DFT results

Cu3VSe2S2 [Cmm2]; r2SCAN meta-GGA; mixing energy relative to Cu3VSe4 and Cu3VS4 in the P-43m structure -2.27 meV/atom